First-principles data

1. solid Dy(C10H10F7O2)3(bipy) (C10H10F7O2 has SMILES CC(C)(C)C(=O)C=C([O-])C(F)(F)C(F)(F)C(F)(F)F), molecular crystal, space group P21/c, 4 formula units per primitive cell: rev-vdW-DF2 average Dy–O bond length 2.320 Å, average Dy–N bond length 2.528 Å, shortest F···C contact between neighbouring molecules 3.00 Å, shortest H···H contact between neighboring molecules 2.17 Å, shortest F···H contact between neighbouring molecules 2.46 Å